DFT results

We ran HSE06 on the Li interstitial adjacent to a substitutional Si impurity at the Hf site in baddeleyite-type hafnium dioxide (charge 0, spin 1/2, about C1 symmetry, nucleus: O with 1 Si at 1.67 Å and 2 Hf at 2.14 to 2.15 Å, 1.67 Å from the atom with the most spin) (remark: this charge is never the stable one) and found that its isotropic ¹⁷O hyperfine coupling a is -28.2 MHz, its axial ¹⁷O hyperfine coupling b (A∥ = a + 2b) is -8.77 MHz, its quadrupole coupling eQVzz/h of ¹⁷O is 2.76 MHz, its field-gradient asymmetry η is 0.66, its net spin on the atom (in its Voronoi cell) is 0.049 electrons and its net s spin on the atom (in its PAW sphere) is 0.003 electrons. When a substitutional Ta impurity at the Zr site adjacent to a substitutional N impurity at the O site in m-zirconium oxide (charge +1, spin 1/2, on the O site with 3 Zr at a mean 2.09 Å, about C1 symmetry, nucleus: O with 1 Ta at 2.20 Å and 3 Zr at 2.20 to 2.30 Å, 2.84 Å from the atom with the most spin) is calculated with DD-PBE0 on HSE06 geometries (remark: this charge is never the stable one), the isotropic ¹⁷O hyperfine coupling a is -8.27 MHz, the axial ¹⁷O hyperfine coupling b (A∥ = a + 2b) is -3.90 MHz, the quadrupole coupling eQVzz/h of ¹⁷O is -1.77 MHz and the net spin on the atom (in its Voronoi cell) is 0.023 electrons. We ran r2SCAN on HSE06 geometries on a substitutional Zn impurity at the Al site adjacent to a substitutional Y impurity at the Al site in alpha-aluminium oxide (charge +2, spin 3/2, about C1 symmetry, nucleus: O with 3 Al at 1.87 to 2.01 Å, 4.75 Å from the atom with the most spin) (remark: the ground state is unsure; in a test radical the isotropic part was over 25% off the all-electron value) and found that its isotropic ¹⁷O hyperfine coupling a is -24.6 MHz and its axial ¹⁷O hyperfine coupling b (A∥ = a + 2b) is -30.5 MHz. When a substitutional As impurity at the Ga site in beta-gallia (charge +1, spin 1/2, on the Ga site with 4 O at a mean 1.84 Å, about Cs symmetry, nucleus: O with 1 As at 1.92 Å and 3 Ga at 2.04 to 2.08 Å, 1.92 Å from the atom with the most spin) is calculated with HSE06 (remark: this charge is never the stable one), the isotropic ¹⁷O hyperfine coupling a is -174 MHz, the axial ¹⁷O hyperfine coupling b (A∥ = a + 2b) is -40.4 MHz, the quadrupole coupling eQVzz/h of ¹⁷O is -4.42 MHz, the field-gradient asymmetry η is 0.11, the net spin on the atom (in its Voronoi cell) is 0.239 electrons and the net s spin on the atom (in its PAW sphere) is 0.020 electrons. When a substitutional S impurity at the O site adjacent to a substitutional B impurity at the Si site in α-quartz silicon dioxide (charge 0, spin 1/2, about C1 symmetry, nucleus: O with 2 Si at 1.61 to 1.62 Å, 2.93 Å from the atom with the most spin) is calculated with r2SCAN on HSE06 geometries (remark: in a test radical the isotropic part was over 25% off the all-electron value), the isotropic ¹⁷O hyperfine coupling a is -9.92 MHz and the axial ¹⁷O hyperfine coupling b (A∥ = a + 2b) is -5.82 MHz. When a substitutional Hf impurity at the Ge site in α-quartz germanium oxide (space group P3121) (charge +1, spin 1/2, about C1 symmetry, nucleus: O with 2 Ge at 1.75 Å, 2.91 Å from the atom with the most spin) is calculated with r2SCAN on HSE06 geometries (remark: in a test radical the isotropic part was over 25% off the all-electron value), the isotropic ¹⁷O hyperfine coupling a is -10.7 MHz and the axial ¹⁷O hyperfine coupling b (A∥ = a + 2b) is -7.39 MHz.